DFT results

[r2SCAN] orthorhombic dichromium boride, (001)-plane biaxial strain: +1.2%: density of electronic states g(E) within roughly 0.4 eV on either side of the Fermi level = 0.766 states/eV per atom, strain energy = 5.524 meV atom⁻¹, mean in-plane stress σ_∥ (positive = tensile) = 7.803 GPa
[OFR2] Hf2NiCu3AlGa (space group P3m1), +2.25% biaxial strain in (0001), no Poisson relaxation: density of electronic states g(E) within roughly 0.4 eV on either side of the Fermi level = 0.426 states/eV per atom
[rev-vdW-DF2] HfTi3MoS10 (space group P3m1), with the lattice vectors of HfTi3MoSe10: density of electronic states g(E) within roughly 0.4 eV on either side of the Fermi level = 0.364 states/eV per atom
[r2SCAN] Ba2Cr4As4N (space group Pmmm), FM ordering: density of electronic states g(E) within roughly 0.4 eV on either side of the Fermi level = 0.435 states/eV per atom, spin polarization near the Fermi level = 43.01 %, largest atomic spin magnetic moment = 3.658 μ_B
[PBEsol] Rh4CuZnGa2 (space group P4/mmm), ordered P4/mmm structure with 100% unlike-atom pairs: density of electronic states g(E) within roughly 0.4 eV on either side of the Fermi level = 0.673 states/eV per atom
[HSE06] Pd5Cu3 (space group P63/mcm): density of electronic states g(E) within roughly 0.4 eV on either side of the Fermi level = 0.449 states/eV per atom, relative total energy (P4/mmm phase taken as zero) = 123.7 meV atom⁻¹
[HSE12s] InSb (space group Cmcm): density of electronic states g(E) within roughly 0.4 eV on either side of the Fermi level = 0.334 states/eV per atom
[LDA] LaCoIn4 (space group Cmcm): density of electronic states g(E) within roughly 0.4 eV on either side of the Fermi level = 0.558 states/eV per atom
[r2SCAN] Ca3FeRuO8 (space group R3m): density of electronic states g(E) within roughly 0.4 eV on either side of the Fermi level = 0.349 states/eV per atom, spin polarization near the Fermi level = 2.59 %, largest atomic spin magnetic moment = 2.804 μ_B
[PBEsol] Nb4WCr3N4 (space group Amm2): density of electronic states g(E) within roughly 0.4 eV on either side of the Fermi level = 0.375 states/eV per atom, polycrystalline shear modulus in the Voigt-Reuss-Hill approximation = 176.9 GPa, Hill-averaged Young's modulus = 446.2 GPa, Hill-averaged Poisson ratio = 0.261, polycrystalline P-wave velocity = 7.613 km s⁻¹, polycrystalline shear wave velocity = 4.328 km s⁻¹
[OFR2] ordered Sn0.5625Si0.4375 (space group P3m1): density of electronic states g(E) within roughly 0.4 eV on either side of the Fermi level = 0.158 states/eV per atom
[PBEsol] ZrCu4Al8 (space group I4/mmm): density of electronic states g(E) within roughly 0.4 eV on either side of the Fermi level = 0.346 states/eV per atom, polycrystalline shear modulus in the Voigt-Reuss-Hill approximation = 63.83 GPa, Hill-averaged Young's modulus = 162.8 GPa, C11 = 201.7 GPa, C12 = 91.84 GPa, C13 = 69.65 GPa